Calculated properties

Cs1 Ir2 P2 (I4/mmm); r²SCAN; current spin polarization (I$_{maj}$ − I$_{min}$)/(I$_{maj}$ + I$_{min}$) 0.0 %
SnBi2 (R3m); r²SCAN; current spin polarization (I$_{maj}$ − I$_{min}$)/(I$_{maj}$ + I$_{min}$) 0.0 %
Co1 Pa2 Sb4 (P$\bar{4}$m2); r2SCAN+rVV10; current spin polarization (I$_{maj}$ − I$_{min}$)/(I$_{maj}$ + I$_{min}$) 0.0 %
Ge2 Sc1 Y2 (P4/mbm); r²SCAN; current spin polarization (I$_{maj}$ − I$_{min}$)/(I$_{maj}$ + I$_{min}$) 22 %
As1 Ru1 Ti1 (Pnma); r²SCAN; current spin polarization (I$_{maj}$ − I$_{min}$)/(I$_{maj}$ + I$_{min}$) 0.0 %
ThPtGe (P63mc); r²SCAN; current spin polarization (I$_{maj}$ − I$_{min}$)/(I$_{maj}$ + I$_{min}$) 0.0 %
Gd2 Ni1 Sb4 (P$\bar{4}$m2); r2SCAN+rVV10; current spin polarization (I$_{maj}$ − I$_{min}$)/(I$_{maj}$ + I$_{min}$) 0.0 %
I2 La2 Rh1 (R$\bar{3}$m); r2SCAN+rVV10; current spin polarization (I$_{maj}$ − I$_{min}$)/(I$_{maj}$ + I$_{min}$) 0.0 %
As1 Ca1 Fe2 N1 (Cmcm); GGA-PBEsol; current spin polarization (I$_{maj}$ − I$_{min}$)/(I$_{maj}$ + I$_{min}$) 0.0 %
As (P2/m); r²SCAN; current spin polarization (I$_{maj}$ − I$_{min}$)/(I$_{maj}$ + I$_{min}$) 0.0 %
Al1 Co2 Si2 (P3m1); r²SCAN; current spin polarization (I$_{maj}$ − I$_{min}$)/(I$_{maj}$ + I$_{min}$) 0.0 %
LaTiO3 (R-3c); r²SCAN; current spin polarization (I$_{maj}$ − I$_{min}$)/(I$_{maj}$ + I$_{min}$) 100 %